DFT results

PET-MAD-S 1.6 (machine-learned potential) run on InGaBSb3 (space group Imm2), (100) face, 6.2 Å film finished: surface energy = 0.57 J/m2
HISS run on Ca3Y (space group P4/nmm), (101) surface, 11.1 Å film (remark: doubtful: it includes the strain energy of another functional's geometry) finished: surface energy = 0.61 J/m2
DFT-HSE06 run on IrIn3 (space group Pnma) (remark: doubtful: it includes the strain energy of another functional's geometry) finished: energy of formation = -0.30 eV/atom
DFT-HSE06 run on CaYO2Cl (space group C2/m), bromine-for-chlorine substitution, 1 in 6 finished: computed widest gap near the Fermi level = 5.527 eV, computed gap between filled and empty levels = 5.527 eV
DFT-HSE06 run on SrScPd2Al (space group I-4m2), (100) face, 6.4 Å film finished: work function = 3.51 eV
HSEsol run on RbScHgBr6 (space group P312), (11-20) surface, 10.6 Å film finished: ionization energy = 7.67 eV
DFT-HSE06 run on kesterite Cu2ZnSnSe4, cobalt-for-copper substitution (site 1 of 2), 1 in 8 (remark: doubtful: the moment doesn't fit the electron count, so bands are partly filled on this k-mesh) finished: computed widest gap near the Fermi level = 0.671 eV, computed gap between filled and empty levels = 0.000 eV, net spin moment of the cell = 2.75 μB, largest spin moment on one atom = 2.514 μB; vs experiment: undoped Cu2ZnSnSe4 (tetragonal, I-4): band gap = 1.0 eV
DFT (LDA) run on CuZnHgBSe4 (space group C2) (remark: doubtful: it includes the strain energy of another functional's geometry) finished: energy of mixing from CuHg2BSe4 and CuZn2BSe4 in the I-4 structure = -11.69 meV/atom
SevenNet-l3i5 (machine-learned potential) run on CsVCl6 (space group F-43m), (110) face, 7.1 Å film finished: surface energy = 0.04 J/m2
DFT-r2SCAN run on Ta2Te3, neutral missing tantalum atom (11-fold site) in a sheet, 30-atom cell (remark: doubtful) finished: work function = 4.68 eV
DFT-HSE06 run on Y3Cu7Zn2 (space group C2/m), zirconium-for-yttrium substitution (16-fold site), 1 in 9 (remark: doubtful: it includes the strain energy of another functional's geometry) finished: substitution energy = 0.57 eV
DFT (LDA) run on InGaAlSb3 (space group P3m1), germanium-for-indium substitution (site 1 of 2), 1 in 6 (remark: doubtful: it includes the strain energy of another functional's geometry) finished: substitution energy = 0.79 eV